Simulation summary

Crystal  Space group  Case  Theory  Remark  Result  experiment
HfSe3  P21/m  Re substituting for Se (site 1 of 3), 1 in 24  r2SCAN+D3(BJ)-ATM  doubtful: it includes the strain energy of another functional's geometry  substitution energy E_sub 2.61 eV  -
LaMgNaO6W  #12  Sr_Na, 1 in every 4 substituted  PBEsol  doubtful: the moment doesn't fit the electron count, so bands are partly filled on this k-mesh  theoretical largest gap near E_F 3.224 eV; theoretical gap between the highest occupied and lowest unoccupied levels 0.000 eV  -
Cu2MgS2Se2Si  #5  -  HSE06  -  theoretical largest gap near E_F 2.475 eV; theoretical gap between the highest occupied and lowest unoccupied levels 2.475 eV  -
Ni6Ti7  #166  -  SevenNet-l3i5 (machine-learned potential)  -  elastic stiffness constant C44 18.56 GPa; Poisson's ratio from the Hill-averaged bulk and shear moduli 0.394; aggregate compressional wave velocity V_P 5.707 km/s; v_t (polycrystal) 2.387 km/s; Debye temperature from elastic constants 336.6 K  -
AlAs5Ga4  #8  As_Ga (q = 0) (site 4 of 4), cell size N_atoms = 30  HSE06@PBE  -  theoretical largest gap near E_F 0.787 eV; theoretical gap between the highest occupied and lowest unoccupied levels 0.787 eV  Al0.2Ga0.8As (alloy, F-43m): band gap 1.7 eV (film, host layers of quantum well solar cell)
Al5Ir4Ta  #123  (101) facet, 8.7 Å thick  HSE06  doubtful: it includes the strain energy of another functional's geometry  surface energy 2.88 J/m²  -
Ca3Ge8MgO20  #6  -  PBEsol  -  ΔE_f -2.17 eV per atom  -
Cd3HgS3Se  #8  -  Stillinger-Weber (force field)  -  compression modulus 60 GPa  -